Task: estimate the r2SCAN+rVV10 result for the band of the twist of CH2 bonded to C and N (mixed with the rock of CH3 bonded to C; 4 modes per cell) at the reacting site after the step Hf(NEtMe)4 → Hf(NEtMe)3* + NEtMe* on p(2×2) asymmetric-dimer phase of bare Ge(100) (1.3 nm² cell) (remark: the product may have lower forms).
Answer: participation of the named motion in the band 71 %